| Crystal | System | Theory | Remark | E_m of the Ag interstitial/interstitialcy along [-101] [eV] | E_m of the Ag interstitial/interstitialcy along [1-21] [eV] |
|---|---|---|---|---|---|
| Ag diffusion along the coincidence interface of Cu(111) with Al-terminated α-Al2O3(0001) | matched at 13:4 surface cells, rotated by 13.9°, Al2O3 strained by -4.2% and -4.2% | RPBE | the same calculation in r2SCAN missed its lab check; an idealized interface; metastable, as the host can rebuild around the defect; the cell's two interfaces act on each other across the thin layer | 0.85 | 0.85 |